Relaxed structures from a DFT study of P on Al's site in Al4Sb3As (P-43m)

They can include metastable forms and reference structures, such as a clean host or a free molecule. Learned potentials proposed many of the starting structures, and made any amorphous part.

A periodic cell (Al23As6PSb18, charge +2), relaxed in r2SCAN+rVV10:
48
Lattice="-6.0351 -6.0351 6.0351 -6.0351 6.0351 6.0351 -6.0351 0 -12.0703" pbc="T T T"
Al -7.479 -1.437 -10.567
Sb -9.084 -0.039 -9.01
Al -7.484 1.361 -7.46
Sb -9.035 3.004 -6.056
As -12.014 -5.973 -5.973
Sb -9.079 -3.071 -6.041
As -6.047 -0.026 -5.989
P -10.597 -4.569 -4.568
Al -10.622 1.44 -4.587
Al -7.487 -1.476 -4.525
Al -4.6 1.458 -4.543
Sb -12.084 -3.069 -3.053
Sb -9.047 0.016 -3.017
Sb -3.006 0.001 -2.983
Sb -12.083 3.006 -2.994
Al -10.562 -1.478 -1.468
Al -13.502 1.36 -1.463
Al -16.606 -1.433 -1.443
Al -4.592 -1.429 -1.428
Al -7.471 1.457 -1.437
Al -10.676 4.594 -1.432
Sb -9.061 -3.042 0.017
As -12.028 -0.026 -0.036
As -6.039 0.014 0.014
Sb -9.026 3.069 -0.029
Al -13.494 -1.451 1.372
Al -7.483 -1.444 1.435
Al -10.587 1.46 1.408
Al -7.474 4.631 1.445
Al -4.616 1.454 1.494
Sb -12.1 -2.978 3.027
Sb -6.035 -3.036 2.986
Sb -15.11 -0.008 2.974
Sb -9.044 0.005 3
Sb -12.029 3.003 3.011
Sb -6.054 3.069 3.046
Al -7.486 -4.527 4.597
Al -4.673 -1.47 4.6
Al -10.628 -1.422 4.575
Al -13.504 1.493 4.583
Al -7.492 1.464 4.574
Sb -9.101 -3.028 6.037
As -12.07 0.018 6.013
As -6.043 0.025 6.029
Sb -9.022 3.058 6.027
Al -7.482 -1.466 7.393
Al -10.595 1.458 7.451
Sb -9.027 -0.035 9.013

A periodic cell (Al23As6PSb18), relaxed in r2SCAN+rVV10 with forces of up to 0.27 eV/Å left:
48
Lattice="-6.0351 -6.0351 6.0351 -6.0351 6.0351 6.0351 -6.0351 0 -12.0703" pbc="T T T"
Al -10.647 -1.488 -7.45
Al -7.479 1.434 -7.532
As -6.034 0.046 -6.053
Sb -9.063 3.015 -6.077
Sb -9.01 -2.978 -5.961
P -10.588 -4.52 -4.561
Al -13.488 -1.483 -4.612
Al -7.429 -1.397 -4.563
Al -10.63 1.453 -4.594
Al -4.615 1.486 -4.6
Sb -3.07 -0.015 -3.066
Sb -11.986 -2.976 -2.981
Sb -15.082 -0.056 -3.015
Sb -9.051 0.015 -3.025
Sb -12.121 3.013 -3.028
Al -4.59 -1.46 -1.451
Al -7.483 1.459 -1.456
Al -10.674 4.634 -1.5
Al -10.571 -1.411 -1.396
Al -13.543 1.424 -1.428
Sb -9.085 3.046 -0.067
Sb -9.028 -3.016 0.023
As -12.066 0.02 0.007
As -6.039 -0.009 -0.023
Al -13.559 -1.411 1.408
Al -4.587 1.405 1.43
Al -10.614 1.469 1.436
Al -7.515 4.561 1.43
Al -7.449 -1.453 1.463
Sb -6.038 -3.067 3.032
Sb -12.109 -2.977 3.006
Sb -3.028 -0.064 3.017
Sb -9.055 -0.011 3.004
Sb -15.081 0.087 3.023
Sb -12.067 3.014 3.015
Sb -6.06 2.963 2.965
Al -4.649 4.537 4.54
Al -7.509 -4.671 4.559
Al -10.612 -1.465 4.593
Al -7.49 1.435 4.579
Al -13.479 1.462 4.624
As -6.133 5.903 5.933
Sb -9.036 -3.06 6.022
As -12.075 -0.046 6.05
As -6.04 -0.002 6.032
Sb -9.106 2.954 6.02
Al -7.534 4.534 7.417
Al -10.634 1.389 7.491

A periodic cell (Al23As6PSb18, charge -2), relaxed in r2SCAN+rVV10:
48
Lattice="-6.0351 -6.0351 6.0351 -6.0351 6.0351 6.0351 -6.0351 0 -12.0703" pbc="T T T"
Sb -9.087 -0.007 -8.979
Al -7.363 1.548 -7.634
Al -10.592 -1.489 -7.366
As -6.002 0.083 -6.104
Sb -8.954 2.975 -6.053
As -12.079 0.001 -6.001
Sb -8.998 -3.037 -5.922
Al -7.427 -1.372 -4.634
Al -10.57 1.444 -4.608
Al -4.572 1.475 -4.636
Al -13.426 -1.494 -4.475
Sb -11.795 -3.134 -3.209
Sb -3.065 -0.005 -3.055
Sb -6.021 -2.988 -3.043
Sb -15.047 0.03 -3.012
Sb -9.029 -0.004 -2.999
Sb -12.024 3.031 -3.038
Al -10.707 -1.463 -1.494
Al -10.595 4.662 -1.504
Al -4.588 -1.449 -1.428
Al -13.502 1.525 -1.437
Al -7.47 1.463 -1.446
Al -16.452 -1.143 -1.101
Sb -9.045 -2.967 -0.02
As -12.067 0.024 -0.003
As -6.036 0.005 0.017
Sb -9.038 3.059 -0.016
P -16.475 0.706 0.705
Al -10.611 1.462 1.427
Al -1.625 -1.564 1.531
Al -13.47 -1.469 1.456
Al -7.465 -1.454 1.482
Al -4.63 1.452 1.508
Al -7.443 4.53 1.525
Sb -15.095 0.036 2.886
Sb -12.01 -3.013 3.042
Sb -9.028 0.036 3.033
Sb -6.035 -3.039 3.084
Sb -5.88 3.112 3.145
Al -13.56 1.489 4.528
Al -7.626 -4.556 4.588
Al -10.602 -1.416 4.634
Al -7.422 1.5 4.589
As -6.513 5.718 5.824
As -12.15 -0.017 6.034
Sb -9.071 -2.977 6.12
Sb -9.149 2.921 6.051
Al -10.696 1.37 7.512

A periodic cell (Al23As6PSb18, charge -2, atomic moments summing to 0.8 μB), relaxed in r2SCAN+rVV10 with forces of up to 0.12 eV/Å left:
48
Lattice="-6.0351 -6.0351 6.0351 -6.0351 6.0351 6.0351 -6.0351 0 -12.0703" pbc="T T T"
Sb -9.054 0.012 -8.988
Al -7.342 1.519 -7.579
Al -10.577 -1.47 -7.395
As -6.016 0.022 -6.06
As -12.056 0.005 -6.012
Sb -8.945 2.962 -6.045
Sb -9.13 -3.101 -5.897
Al -7.501 -1.42 -4.623
Al -10.574 1.457 -4.599
Al -4.609 1.484 -4.619
Al -13.391 -1.501 -4.494
Sb -11.806 -3.146 -3.174
Sb -6.053 -2.993 -3.012
Sb -15.002 0.006 -3.032
Sb -9.048 0.007 -2.982
Sb -3.071 0.02 -3.05
Sb -12.022 3.051 -3.028
Al -10.708 -1.46 -1.476
Al -10.568 4.657 -1.478
Al -4.597 -1.439 -1.438
Al -13.529 1.541 -1.424
Al -7.476 1.474 -1.436
Al -16.491 -1.319 -1.292
As -0.389 -0.18 -0.224
Sb -9.055 -2.964 0.006
As -12.093 0.027 0.007
As -6.034 0.017 0.018
Sb -9.043 3.048 0.019
P -16.356 0.393 0.484
Al -10.635 1.463 1.448
Al -1.555 -1.501 1.506
Al -13.55 -1.407 1.497
Al -7.478 -1.432 1.475
Al -4.596 1.448 1.491
Al -7.457 4.57 1.513
Sb -12.049 -2.983 3.045
Sb -6.008 -2.999 3.042
Sb -9.043 0.035 3.046
Sb -15.132 0.124 2.972
Sb -5.938 3.068 3.098
Al -7.62 -4.484 4.528
Al -10.619 -1.412 4.642
Al -13.532 1.457 4.612
Al -7.439 1.479 4.606
Sb -9.107 2.977 6.046
Sb -9.064 -2.962 6.111
As -12.094 0.013 6.084
Al -10.621 1.398 7.527

A periodic cell (Al23As6PSb18, charge -4), relaxed in r2SCAN+rVV10 with forces of up to 0.17 eV/Å left:
48
Lattice="-6.0351 -6.0351 6.0351 -6.0351 6.0351 6.0351 -6.0351 0 -12.0703" pbc="T T T"
Sb -9.046 0.072 -8.935
Al -7.39 1.66 -7.522
Al -10.533 -1.448 -7.384
P -11.291 -5.174 -6.145
As -5.98 0.12 -6.056
As -12.037 0.02 -5.993
Sb -9.066 3.13 -6.01
Sb -9.114 -3.054 -5.83
Al -7.432 -1.393 -4.674
Al -10.583 1.497 -4.571
Al -13.4 -1.467 -4.482
Al -13.765 4.285 -4.256
Sb -11.81 -3.114 -3.165
Sb -5.996 -2.957 -3.012
Sb -15.004 -0.002 -2.99
Sb -8.998 0.025 -3.008
Sb -2.906 0.093 -3.013
Sb -12.006 2.96 -2.85
Al -10.679 -1.439 -1.473
Al -4.462 -1.427 -1.458
Al -7.429 1.496 -1.464
Al -10.512 4.722 -1.478
Al -16.702 -1.138 -1.262
Al -13.553 1.495 -1.296
As -5.955 0.041 -0.053
Sb -8.976 -2.951 -0.034
Sb -9.042 3.033 0.001
As -12.063 -0.008 0.081
Al -10.53 -4.546 1.422
Al -7.396 -1.389 1.405
Al -4.521 1.456 1.433
Al -10.609 1.466 1.467
Al -7.456 4.524 1.502
Al -13.552 -1.379 1.582
Sb -15.174 0.214 2.908
Sb -11.987 -2.985 3.021
Sb -5.988 -2.925 2.997
Sb -8.971 0.04 3.022
Sb -5.878 3.051 3.046
Al -13.505 1.396 4.549
Al -10.502 -1.468 4.621
Al -7.394 1.509 4.617
Al -7.186 -4.62 4.703
As -6.935 5.119 5.751
As -12.079 -0.089 6.038
Sb -8.902 -3.04 6.054
Sb -9.18 2.838 6.099
Al -10.703 1.319 7.561

A periodic cell (Al23As6PSb18, charge -3, atomic moments summing to 0.4 μB), relaxed in r2SCAN+rVV10 with forces of up to 0.19 eV/Å left:
48
Lattice="-6.0351 -6.0351 6.0351 -6.0351 6.0351 6.0351 -6.0351 0 -12.0703" pbc="T T T"
Sb -9.063 0.004 -8.987
Al -7.344 1.547 -7.613
Al -10.53 -1.499 -7.354
As -5.986 0.061 -6.12
As -12.04 -0.004 -6.004
Sb -8.925 2.981 -6.035
Sb -9.078 -3.108 -5.843
Al -7.438 -1.402 -4.687
Al -4.606 1.503 -4.667
Al -10.559 1.464 -4.597
Al -13.384 -1.49 -4.472
Sb -11.776 -3.161 -3.214
Sb -3.11 0.014 -3.103
Sb -6.036 -2.996 -3.028
Sb -14.988 0.02 -2.997
Sb -9.009 -0.006 -3.012
Sb -12.011 3.07 -3.037
Al -10.686 -1.468 -1.501
Al -10.511 4.695 -1.528
Al -4.577 -1.463 -1.446
Al -7.458 1.463 -1.45
Al -13.5 1.57 -1.403
Al -16.459 -1.202 -1.16
Sb -9.015 -2.971 -0.019
As -12.054 0.027 -0.002
As -6.018 -0.003 0.007
Sb -9.029 3.044 -0.007
P -16.714 0.484 0.526
Al -10.61 1.464 1.442
Al -7.451 -1.453 1.483
Al -1.61 -1.537 1.498
Al -13.523 -1.387 1.508
Al -4.615 1.437 1.496
Al -7.449 4.533 1.532
Sb -15.111 0.182 2.912
Sb -12.026 -2.984 3.036
Sb -9.015 0.032 3.045
Sb -6.013 -3.02 3.092
Sb -5.888 3.082 3.13
Al -7.687 -4.515 4.523
Al -10.596 -1.418 4.647
Al -13.505 1.416 4.588
Al -7.414 1.485 4.614
As -6.663 5.645 5.62
Sb -9.06 -2.962 6.134
As -12.093 -0.028 6.098
Sb -9.151 2.91 6.065
Al -10.656 1.356 7.561

A periodic cell (Al23As6PSb18, charge -1, atomic moments summing to 0.3 μB), relaxed in r2SCAN+rVV10 with forces of up to 0.19 eV/Å left:
48
Lattice="-6.0351 -6.0351 6.0351 -6.0351 6.0351 6.0351 -6.0351 0 -12.0703" pbc="T T T"
Al -7.468 1.431 -7.542
As -6.013 0.038 -6.064
Sb -9.055 3 -6.083
Sb -8.995 -2.905 -6.012
Al -7.416 -1.382 -4.568
Al -10.631 1.453 -4.597
Al -4.593 1.467 -4.603
P -10.532 -4.316 -4.504
Sb -3.049 -0.018 -3.055
Sb -6.052 -3.026 -3.013
Sb -12.027 -2.909 -2.961
Sb -9.049 0.013 -3.023
Sb -12.121 2.998 -3.026
Al -4.594 -1.466 -1.464
Al -7.489 1.461 -1.457
Al -10.655 4.606 -1.498
Al -10.578 -1.39 -1.377
Al -13.558 1.427 -1.423
Sb -9.024 -3.019 0.007
As -12.083 0.018 0.029
As -6.048 -0.022 -0.033
Sb -9.094 3.026 -0.038
Al -13.563 -1.432 1.428
Al -4.577 1.397 1.406
Al -7.513 4.556 1.429
Al -7.459 -1.461 1.465
Al -10.627 1.454 1.456
Sb -6.053 2.94 2.944
Sb -6.043 -3.068 3.045
Sb -12.094 -2.997 2.998
Sb -3.01 -0.052 2.983
Sb -15.093 0.039 3.017
Sb -9.059 -0.016 3.012
Al -4.676 4.509 4.545
Al -7.475 -4.708 4.587
Al -10.614 -1.473 4.591
Al -4.611 -1.459 4.585
Al -13.505 1.415 4.601
Al -7.499 1.446 4.574
Sb -9.023 -3.068 6.009
As -12.079 -0.049 6.044
As -6.048 0.006 6.023
Sb -9.123 2.946 6.025
As -6.099 5.881 5.963
Al -7.521 4.512 7.394
Al -7.481 -1.461 7.459
Al -10.645 1.391 7.504
Sb -9.076 -0.049 9.074

A periodic cell (Al23As6PSb18, charge +1, atomic moments summing to 0.5 μB), relaxed in r2SCAN+rVV10 with forces of up to 0.22 eV/Å left:
48
Lattice="-6.0351 -6.0351 6.0351 -6.0351 6.0351 6.0351 -6.0351 0 -12.0703" pbc="T T T"
Al -7.488 1.392 -7.499
Sb -9.053 3.009 -6.071
Sb -9.05 -3.027 -6.001
As -6.047 0.004 -6.025
P -10.593 -4.551 -4.563
Al -10.63 1.445 -4.595
Al -4.612 1.465 -4.576
Al -7.465 -1.442 -4.548
Sb -12.037 -3.028 -3.017
Sb -9.053 0.012 -3.025
Sb -3.041 -0.015 -3.031
Sb -12.104 3.006 -3.015
Al -7.48 1.453 -1.451
Al -10.678 4.61 -1.468
Al -10.573 -1.448 -1.438
Al -4.598 -1.448 -1.446
Al -13.529 1.39 -1.448
Sb -9.059 3.052 -0.053
Sb -9.051 -3.034 0.015
As -12.053 -0.008 -0.019
As -6.044 -0.001 -0.008
Al -7.473 -1.453 1.442
Al -13.532 -1.433 1.389
Al -10.605 1.46 1.416
Al -7.496 4.592 1.431
Al -4.603 1.427 1.457
Sb -6.041 -3.054 3.004
Sb -12.108 -2.983 3.011
Sb -3.042 -0.058 3.033
Sb -15.093 0.038 3.004
Sb -9.055 -0.007 2.996
Sb -12.053 3.002 3.008
Sb -6.061 3.01 3
Al -7.504 -4.603 4.571
Al -4.649 -1.483 4.608
Al -10.627 -1.445 4.579
Al -7.497 1.443 4.571
Al -13.492 1.474 4.603
Al -4.6 4.565 4.56
Sb -9.072 -3.045 6.022
As -12.073 -0.014 6.03
As -6.047 0.008 6.028
Sb -9.068 3.003 6.015
As -6.069 5.991 6.001
Al -7.47 -1.481 7.423
Al -10.613 1.422 7.469
Al -7.509 4.56 7.471
Sb -9.039 -0.051 9.032

A periodic cell (Al23As6PSb18, charge -1, atomic moments summing to 0.3 μB), relaxed in r2SCAN+rVV10 with forces of up to 0.17 eV/Å left:
48
Lattice="-6.0351 -6.0351 6.0351 -6.0351 6.0351 6.0351 -6.0351 0 -12.0703" pbc="T T T"
Sb -9.004 -0.018 -9.095
Al -10.605 -1.427 -7.497
Al -7.419 1.456 -7.543
As -5.97 0.053 -6.068
Sb -9.014 3.015 -6.085
Sb -8.969 -2.876 -6.013
P -10.645 -4.265 -4.644
Al -13.485 -1.427 -4.61
Al -7.38 -1.361 -4.568
Al -10.599 1.475 -4.6
Al -4.554 1.485 -4.604
Sb -6.023 -3.01 -3.013
Sb -11.993 -2.866 -2.959
Sb -15.085 -0.015 -3.006
Sb -9.016 0.037 -3.023
Sb -3.01 -0.001 -3.05
Sb -12.085 3.014 -3.016
Al -4.563 -1.45 -1.466
Al -7.451 1.482 -1.459
Al -10.601 4.636 -1.514
Al -10.542 -1.362 -1.368
Al -13.532 1.446 -1.418
Sb -8.988 -3.004 0.002
As -12.057 0.039 0.033
As -6.012 -0.002 -0.036
Sb -9.059 3.045 -0.044
Al -13.542 -1.404 1.442
Al -4.545 1.421 1.4
Al -7.481 4.579 1.419
Al -7.428 -1.441 1.459
Al -10.599 1.479 1.45
Sb -15.122 0.1 2.948
Sb -6.024 2.962 2.935
Sb -12.059 -2.978 2.993
Sb -6.008 -3.04 3.041
Sb -9.032 0.002 3.002
Al -4.625 4.514 4.53
Al -7.436 -4.678 4.588
Al -10.584 -1.454 4.585
Al -13.508 1.416 4.564
Al -7.468 1.463 4.564
As -6.072 5.869 5.943
Sb -8.987 -3.04 6.01
As -12.061 -0.023 6.022
As -6.014 0.029 6.015
Sb -9.087 2.966 6.022
Al -7.486 4.519 7.407
Al -10.627 1.416 7.489

A periodic cell (Al23As6PSb18, charge -1, atomic moments summing to 0.4 μB), relaxed in r2SCAN+rVV10 with forces of up to 0.16 eV/Å left:
48
Lattice="-6.0351 -6.0351 6.0351 -6.0351 6.0351 6.0351 -6.0351 0 -12.0703" pbc="T T T"
Sb -9.058 -0.004 -9.041
Al -7.427 1.515 -7.574
Al -10.616 -1.447 -7.437
As -6.02 0.086 -6.074
Sb -9.034 3.036 -6.077
Sb -8.981 -2.947 -5.981
As -12.073 0.015 -6.023
P -10.47 -4.801 -4.818
Al -7.434 -1.347 -4.588
Al -10.6 1.467 -4.601
Al -4.588 1.504 -4.618
Al -13.455 -1.469 -4.544
Sb -11.887 -3.041 -3.098
Sb -3.065 0.008 -3.058
Sb -6.044 -2.981 -3.021
Sb -15.07 -0.004 -3.007
Sb -9.051 0.024 -3.006
Sb -12.079 3.041 -3.039
Al -7.486 1.481 -1.455
Al -10.645 4.659 -1.491
Al -10.658 -1.411 -1.447
Al -4.598 -1.438 -1.449
Al -13.516 1.475 -1.432
Sb -9.041 -2.961 -0.004
As -6.039 0.019 -0.012
As -12.056 0.055 0.016
Sb -9.075 3.064 -0.04
Al -13.528 -1.399 1.418
Al -4.584 1.441 1.435
Al -7.502 4.582 1.447
Al -7.464 -1.43 1.465
Al -10.617 1.501 1.456
Sb -12.081 -2.981 3.005
Sb -6.039 -3.021 3.048
Sb -9.056 0.019 3.018
Sb -15.043 0.063 3.028
Sb -6.043 2.994 2.989
Al -7.534 -4.618 4.562
Al -10.614 -1.445 4.597
Al -13.492 1.492 4.622
Al -7.483 1.455 4.593
Al -4.617 4.575 4.555
As -6.211 5.87 5.896
Sb -9.032 -3.007 6.05
Sb -9.115 2.975 6.025
As -12.075 -0.012 6.058
Al -10.643 1.421 7.509
Al -7.56 4.545 7.453

A periodic cell (Al47As12PSb36, charge -1, atomic moments summing to 0.4 μB), relaxed in r2SCAN+rVV10:
96
Lattice="6.0351 12.0703 6.0351 6.0351 6.0351 -12.0703 -6.0351 12.0703 -6.0351" pbc="T T T"
Al 1.422 16.704 -13.576
As 0.031 12.074 -12.066
Sb -3.002 15.086 -12.06
Sb 3.008 15.132 -12.119
As 0.004 18.11 -12.065
Sb 3.037 21.142 -12.059
Al 4.611 10.611 -10.64
Al 1.467 13.549 -10.637
Al -1.445 16.667 -10.611
Al 4.59 16.668 -10.645
Al 1.46 19.564 -10.63
Al 4.606 22.71 -10.61
Sb 0.02 9.05 -9.052
Sb 3.037 12.073 -9.078
Sb 6.028 15.088 -9.067
Sb 3.034 18.11 -9.059
Sb 0.015 21.129 -9.052
Sb 6.017 27.169 -9.083
Sb -0.001 15.074 -9.046
Sb 6.058 21.132 -9.045
Sb 3.03 24.154 -9.043
Sb 6.042 9.16 -8.93
Al 4.603 7.467 -7.507
Al 1.47 10.63 -7.496
Al -1.457 13.501 -7.483
Al 4.589 13.522 -7.487
Al 1.463 16.653 -7.5
Al 7.486 16.654 -7.5
Al 4.606 19.561 -7.485
Al 1.462 22.703 -7.478
Al 7.523 22.683 -7.464
Al 4.613 25.599 -7.479
Al 7.494 10.702 -7.403
Sb 3.039 9.041 -6.052
Sb 9.009 15.042 -6.052
As 0.07 18.147 -6.068
Sb 9.103 21.082 -6.052
As 0.018 6.039 -6.018
As 0.019 12.074 -6.044
As 6.016 12.11 -5.979
Sb 3.033 15.095 -6.033
Sb -2.877 15.202 -6.047
As 6.054 18.107 -6.037
Sb 3.062 21.153 -6.039
Al 10.619 16.632 -4.702
Al 1.448 7.514 -4.584
Al 4.583 10.618 -4.586
Al -1.492 10.667 -4.627
Al 1.454 13.53 -4.59
Al 7.463 13.534 -4.554
Al -1.352 16.74 -4.588
Al 4.605 16.67 -4.586
Al 1.499 19.567 -4.623
Al 7.512 19.557 -4.585
Al 4.613 22.722 -4.568
P -4.315 13.884 -4.337
Sb 9.092 18.075 -3.051
Sb -0.002 21.074 -3.078
Sb -3.006 6.036 -3.017
Sb 3.006 6.041 -3.011
Sb -0.035 9.093 -3.041
Sb -2.965 12.137 -2.978
Sb 3.023 12.075 -3.016
Sb 0.024 15.106 -3.011
Sb 6.044 15.116 -2.988
Sb -3.011 18.095 -3.022
Sb 3.039 18.119 -3.016
Sb 2.996 24.108 -2.99
Al -1.446 7.506 -1.459
Al 4.597 7.489 -1.458
Al 1.439 10.631 -1.46
Al -1.451 19.556 -1.465
Al 1.34 22.666 -1.465
Al 1.443 4.579 -1.441
Al -1.398 13.547 -1.41
Al 4.599 13.523 -1.444
Al 1.474 16.672 -1.441
Al 7.516 16.684 -1.437
Al 4.604 19.564 -1.434
As 0.005 6.047 -0.008
Sb 3.015 9.053 -0.019
As 0.03 12.078 0.016
As 6.047 12.072 0.007
Sb 3.043 15.096 0.01
As 0.011 18.114 -0.002
Sb 2.999 21.135 -0.032
As -0.012 24.052 -0.027
Al 1.457 7.486 1.446
Al 4.584 10.619 1.437
Al 1.463 13.53 1.447
Al 1.463 19.566 1.447
Al 7.502 13.521 1.464
Al 4.621 16.651 1.473
Sb 3.008 12.066 2.995
Sb 6.032 15.048 3.051
Al 4.622 13.396 4.605

A periodic cell (Al47As12PSb36, charge +2), relaxed in r2SCAN+rVV10:
96
Lattice="6.0351 12.0703 6.0351 6.0351 6.0351 -12.0703 -6.0351 12.0703 -6.0351" pbc="T T T"
Al 1.378 16.641 -13.506
As -0.001 12.065 -12.065
Sb 3.02 15.114 -12.079
Sb 3.011 21.11 -12.051
As -0.007 18.091 -12.038
Al 4.58 10.627 -10.696
Al 1.446 13.511 -10.621
Al -1.466 16.631 -10.607
Al 4.59 16.666 -10.612
Al 1.446 19.544 -10.597
Al 4.591 22.692 -10.617
Sb 6.037 9.02 -9.082
Sb 3.054 12.055 -9.054
Sb 6.026 21.112 -9.055
Sb 3.013 24.128 -9.054
Sb -0.01 15.082 -9.017
Sb 6.041 15.097 -9.048
Sb 3.014 18.097 -9.043
Sb -0.001 21.114 -9.044
Sb 6.03 27.121 -9.048
Al 4.58 7.406 -7.475
Al 1.466 10.596 -7.503
Al 7.536 10.624 -7.48
Al -1.439 13.441 -7.491
Al 4.605 13.52 -7.483
Al 1.452 16.655 -7.462
Al 7.485 16.668 -7.476
Al 4.582 19.547 -7.479
Al 1.448 22.684 -7.48
Al 7.461 22.697 -7.497
Al 4.572 25.565 -7.473
As 6.051 12.056 -6.052
As 0.006 6.029 -6.036
Sb 3.055 9.047 -6.045
As -5.984 12.116 -5.985
As 0.034 12.055 -6.044
Sb -3.047 15.055 -6.035
Sb 3.027 15.079 -6.037
Sb 9.081 15.114 -6.043
As -0.016 18.091 -6.019
As 6.029 18.1 -6.036
Sb 3.005 21.106 -6.036
Sb 9.019 21.124 -6.041
Al -1.436 10.606 -4.659
Al 1.45 7.474 -4.589
Al 4.609 10.62 -4.583
P -4.566 13.53 -4.567
Al 1.474 13.508 -4.59
Al 7.509 13.521 -4.594
Al 4.591 16.649 -4.588
Al 7.464 19.544 -4.591
Al 1.442 19.556 -4.561
Al 4.591 22.668 -4.604
Al -1.444 16.658 -4.536
Al 10.624 16.653 -4.522
Sb 3.019 6.019 -2.983
Sb -0.007 9.08 -3.018
Sb -3.04 12.058 -3.041
Sb 3.029 12.062 -3.022
Sb 0.022 15.075 -3.025
Sb 6.035 15.071 -3.03
Sb 3.016 18.092 -3.023
Sb 9.023 18.095 -3.014
Sb -0.007 21.149 -2.99
Sb 6.032 21.114 -3.021
Sb 3.022 24.131 -3.048
Al 1.376 4.592 -1.457
Al -1.467 7.492 -1.469
Al 4.592 13.512 -1.453
Al 4.597 19.529 -1.463
Al 4.588 7.484 -1.431
Al 1.459 10.631 -1.446
Al -1.437 13.56 -1.438
Al 7.467 16.633 -1.444
Al 1.454 16.657 -1.443
Al -1.435 19.556 -1.435
Al 1.514 22.688 -1.446
As -0.005 6.064 -0.006
Sb 3.024 9.062 0.005
As -0.007 12.066 -0.008
As 6.035 12.065 -0.006
Sb 3.016 15.077 -0.009
Sb 9.049 15.079 -0.003
As -0.002 18.093 -0.002
Sb 3.023 21.085 -0.006
Al 1.447 7.508 1.446
Al 4.595 10.633 1.45
Al 7.48 13.509 1.429
Al 4.574 16.661 1.427
Al 1.445 19.529 1.446
Al 1.455 13.522 1.455
Sb 3.014 6.058 3.013
Sb 3.037 12.068 3.036
Sb 6.03 15.088 2.984
Sb 3.014 18.093 3.013
Al 4.582 13.58 4.582

A periodic cell (Al47As12PSb36), relaxed in r2SCAN+rVV10:
96
Lattice="6.0351 12.0703 6.0351 6.0351 6.0351 -12.0703 -6.0351 12.0703 -6.0351" pbc="T T T"
P 1.495 19.626 -16.608
Al 1.416 16.696 -13.551
As 0.013 12.071 -12.064
Sb -3.017 15.087 -12.063
Sb 3.002 15.121 -12.099
As -0.001 18.108 -12.053
Sb 3.03 21.143 -12.036
Al 4.622 10.599 -10.638
Al 1.456 13.525 -10.625
Al -1.457 16.655 -10.611
Al 4.58 16.665 -10.632
Al 1.452 19.558 -10.61
Al 7.472 19.558 -10.632
Al 4.607 22.709 -10.595
Sb 0.006 9.052 -9.051
Sb 3.043 12.055 -9.066
Sb 6.019 15.088 -9.061
Sb 6.019 27.167 -9.069
Sb 6.119 9.107 -8.998
Sb -0.019 15.074 -9.036
Sb 3.023 18.107 -9.048
Sb 6.05 21.128 -9.038
Sb 3.021 24.151 -9.04
Al 4.62 7.466 -7.506
Al 1.459 10.62 -7.49
Al 4.587 13.516 -7.482
Al 1.453 16.645 -7.49
Al 7.471 16.652 -7.491
Al 4.594 19.558 -7.477
Al 1.452 22.698 -7.474
Al 7.504 22.687 -7.463
Al 4.599 25.594 -7.473
Al 7.522 10.682 -7.417
Al -1.472 13.501 -7.449
As 11.951 17.962 -6.152
Sb 3.034 9.038 -6.054
As 0.03 18.115 -6.056
As 0.005 6.036 -6.021
As 0.016 12.073 -6.035
As 6.013 12.079 -6.004
Sb 8.998 15.047 -6.043
Sb 3.025 15.09 -6.032
As 6.04 18.105 -6.032
Sb 3.035 21.139 -6.033
Sb 9.079 21.096 -6.038
Sb -2.964 15.141 -5.949
Al 1.444 7.49 -4.578
Al 4.579 10.61 -4.581
Al -1.482 10.661 -4.618
Al 1.459 13.523 -4.581
Al 7.457 13.511 -4.562
Al 10.583 16.613 -4.645
Al 4.594 16.663 -4.582
Al 1.472 19.547 -4.612
Al 7.492 19.551 -4.582
Al 4.595 22.708 -4.573
Al -1.383 16.717 -4.548
Sb -0.009 21.082 -3.071
Sb -3.015 6.033 -3.014
Sb 3.003 6.02 -2.992
Sb -0.03 9.086 -3.032
Sb 6.036 9.055 -3.009
Sb 3.022 12.071 -3.012
Sb -2.994 12.163 -2.993
Sb 0.034 15.107 -3.004
Sb 6.037 15.105 -3
Sb 3.03 18.116 -3.013
Sb 9.074 18.093 -3.034
Sb 3.001 24.128 -2.994
Al -1.455 7.494 -1.453
Al 1.438 10.63 -1.454
Al 1.388 22.649 -1.485
Al 1.432 4.564 -1.411
Al 4.587 7.48 -1.447
Al 4.592 13.523 -1.44
Al -1.415 13.573 -1.414
Al 1.475 16.674 -1.427
Al 7.496 16.673 -1.439
Al -1.444 19.566 -1.443
Al 4.595 19.559 -1.434
As 0.001 6.049 0.002
Sb 3.008 9.053 -0.016
As -0.003 12.074 -0.002
As 6.036 12.07 0.007
Sb 3.031 15.091 0.016
As 0.005 18.114 0.006
Sb 3.001 21.133 -0.015
Al 4.578 10.617 1.437
Al 1.451 7.492 1.452
Al 7.487 13.516 1.459
Al 4.605 16.651 1.47
Al 1.453 19.56 1.455
Sb 3.025 6.052 3.025
Sb 2.98 12.054 2.981
Sb 6.032 15.061 3.045
Al 4.559 13.447 4.561
